Simulation summary

PBEsol on rescaled r2SCAN geometries gives an unsupported nanowire of diameter 0.8 nm with its axis along [111], made of metallic rhodium (space group Fm-3m) (24-atom repeat unit, axial transport at 300 K) (remark: not checked against measurements) a ballistic quantum conductance at ΔEF = -0.2 eV of 4.34 G₀, a ballistic quantum conductance at ΔEF = -0.1 eV of 3.51 G₀, a ballistic quantum conductance at ΔEF = +0.1 eV of 5.82 G₀ and a ballistic quantum conductance at ΔEF = +0.2 eV of 6.18 G₀.

optB88-vdW//rev-vdW-DF2 predicts that the surface reaction COOH_ads → CO2_ads + H_ads on single-crystal Co(0001) (remark: not checked against measurements) has a reaction energy with each species adsorbed separately of -0.21 eV.

r2SCAN+rVV10 gives the reaction MoCl5 → MoCl4* + Cl* at a full inhibitor layer of CF3COOH (bound by CF3COOH → C2OF3* + O* + ½ H2; 3.9 per nm²) on bare Mo(110) (1.54 nm² cell) (remark: not checked against measurements; from a constrained structure, not a true saddle; the inhibitors move aside, over an unknown barrier) a TS energy relative to separated reactants of -0.84 eV.

r2SCAN-D4/SMD//B3LYP-D4 predicts that aqueous-phase scission by HF2⁻ of the Si–O linkage in the Si(OH)3–OB(OH)3⁻ cluster representing borosilicate glass (explicit solvation by 3 further H2O, 1 mol dm⁻³ etchant, by an associative mechanism) (remark: this method missed its lab check; continuum solvation is poor at so high a charge) has an overall free-energy barrier ΔG‡ (25 °C, largest climb from the reactants or any earlier minimum) of 52.9 kJ/mol and a log10 of the reaction rate per bond in 1/s from the Eyring equation at 25 °C with 1 M etchant of 3.5.

rev-vdW-DF2 with HSE06 band edges predicts that a Ti-for-Hf substitution (Ti_Hf) in m-hafnium dioxide (each chemical potential set to the energy per atom of the pure element) (remark: not checked against measurements) has a formation energy with the Fermi level at midgap of 1.65 eV and an energetically most favorable charge state, Fermi level halfway between VBM and CBM of 0.00 e.

rev-vdW-DF2 gives the reaction Ru(chd)(CO)2* → Ru(chd)(CO)* + CO* on Ru/Si-terminated CsCl-type RuSi(110) (chd: 1,3-cyclohexadiene) (remark: this method puts whole depositions too far uphill) a reaction energy with each species adsorbed separately of -0.38 eV.

ωB97M-V/SMD//B3LYP-D4 with no outer waters predicts that [Cu(HO2)2(H2O)3] in aqueous solution (square pyramidal, doublet, ligand bound by 2 O, protonated at O ×2; ligand, in any protonation state: peroxide) has a Cu-O(ligand) bond order (Wiberg) of 0.30, a lowest Cu–OH2 Wiberg bond index of 0.06 and a maximum copper–water bond order (Wiberg) of 0.15.

rev-vdW-DF2 predicts that solid Fe(C5Me5)2 (molecular crystal, space group Cmce, 2 formula units per primitive cell) has a mean distance between bonded iron and carbon atoms of 2.043 angstrom, a closest intermolecular C···C contact of 3.43 angstrom, a nearest C–H distance between neighboring molecules of 2.87 angstrom and a closest intermolecular H···H contact of 2.38 angstrom.

r²SCAN gives an O atom (bonded to 1 In and 2 Ga; 3.23 Å from the defect) at an O vacancy (charge 0; the missing O was bonded to 1 Ga and 2 Zn; nearest metals Ga at 1.5 Å, Zn at 1.7 Å, Zn at 1.9 Å, Ga at 2.7 Å and Ga at 2.7 Å) in melt-quenched amorphous InGaZnO4 (quench rate 270 K/ps) (remark: not checked against measurements; a learned potential made the glass; includes a lasting rearrangement of the glass; with the core hole its sign may differ) an initial-state O 1s core-level binding energy shift relative to the O average in the defect-free film of -0.04 eV and an initial-state O 1s core-level shift (CLS) from the same atom's binding energy in the pristine structure of 0.21 eV.

HISS predicts that self-trapped holes (a peroxide at charge +2) in amorphous In-Ga-Zn oxide (In:Ga:Zn = 3:1:2) (on atoms within a few Å of an O site at the top of the valence band, originally bonded to Ga at 1.97 Å, Zn at 1.97 Å, Zn at 2.01 Å, Zn at 2.03 Å) (remark: a learned potential made the glass; not checked against measurements, and a related check on crystals missed; a single hole may be bound too weakly; one site in one model) has an effective correlation energy U of -0.98 eV.

PBE0-D3(BJ)/SMD//B3LYP-D4 gives the Si-N bond-breaking reaction in wet etching of silicon nitride by aqueous HF plus H3O⁺ (cluster model Si(NHSiH3)(NH2)2-NH2) (3 more waters included explicitly, 1 mol dm⁻³ etchant with its components already associated, proceeds associatively) (remark: this method missed its lab check) a ΔG(separated reactants → reactant complex) at 25 °C of -43.1 kJ/mol, a Gibbs free energy change at 25 °C from the separated reactants to transition state 1 (Si-O bond-forming step) of -24.0 kJ/mol, a ΔG(INT1, adduct) at 25 °C relative to separated reactants of -53.4 kJ/mol, a Gibbs free energy change from the separated reactants to the second intermediate, an adduct, at 25 °C of -82.5 kJ/mol, a Gibbs energy ΔG of transition state 3 (involving 2 hydrogen transfers) at 25 °C referenced to the reactants at infinite separation of -74.2 kJ/mol and a relative Gibbs energy of intermediate 3 (adduct, 25 °C, separated reactants = 0) of -102.1 kJ/mol.

HSE06 on r2SCAN geometries gives an H atom (neighbours In at 1.98 Å (which has 4 O), In at 2.01 Å (5 O), In at 2.34 Å (5 O); nearest O at 2.52 and 2.62 Å; H at 2.29 Å) at an O vacancy holding two H (charge 0; as two H on metals; the missing O was bonded to 3 In; nearest metals In at 2.0 Å, In at 2.1 Å, In at 2.3 Å, In at 2.8 Å and In at 3.3 Å) in amorphous In-Zn mixed oxide with a molar In-to-Zn ratio of 5:1 (remark: such values missed their lab check, which had only other elements; a learned potential made the glass; the sign means little, as η is near 1) a C_Q(²H) of -0.026 MHz and an EFG asymmetry parameter η of 0.93.

HISS gives an N vacancy near the interface of pseudomorphic Al0.5Ga0.5N on GaN(0001) (1.0 Å into the Al0.5Ga0.5N from interface 1, the Ga face, (0001), of GaN against Al0.5Ga0.5N, at a site bonded to 1 Al + 3 Ga) (remark: one site in one model; a metastable level in HSE06; the same calculation in HSE06 missed its lab check) a trap energy ET − EV for the +3/+2 transition, with respect to the GaN valence band of 0.93 eV and a trap energy ET − EV for the +2/+1 transition, with respect to the GaN valence band of 0.89 eV.

RPBE//r2SCAN+rVV10 gives the reaction SiH3Cl(g) → SiH3* + Cl* (dissociative adsorption; the two halves go to facing atoms of two dimer rows) at whichever two nearby dimer atoms give the lowest path (bare Ge and bare Ge) on clean Ge(001)-(2×1) (in-plane supercell area 2.56 nm²) (remark: not checked against measurements) an adsorption energy prior to reaction, negative for binding of 0.15 eV, a reaction energy relative to the separated reactants of -0.47 eV and an energy of reaction from isolated reactants to product, at the best site identified of -0.77 eV.

RPBE//r2SCAN+rVV10 predicts that the ligand transfer F* + SiCl4 → Cl* + SiFCl3, which hands Cl to a top Al atom (originally bonded to 6 F; already with 2 Cl in place of as many F) on α-AlF3(01-12) at its sixfold site (1.92 nm² cell) (remark: r2SCAN+rVV10 missed its lab check on barriers; other bonds change too; the ligand ends on another atom; the products lie above the transition state; the saddle covers only part of the step) has an overall activation barrier including product desorption (maximum energy increase from any state to a subsequent one) of 1.51 eV.

r2SCAN+rVV10 + SOC predicts that In on Ga's site in free-standing monolayer GaSe (remark: such values missed their lab check) has a (0/−1) defect level above the top of the valence band of 2.91 eV, a (0/−1) defect level below the bottom of the conduction band of -0.34 eV and a defect level ε(0/-1) with respect to the vacuum level of -3.15 eV.